CaCr2F12 (P-1)
functional: r2SCAN+U+rVV10
occupation n_3d per Cr atom: 3.6
DOS-weighted average of E − E_VBM over occupied Cr 3d states: -4.56 eV
occupation n_2p per F atom: 5.4
DOS-weighted average of E − E_VBM over occupied F 2p states: -2.99 eV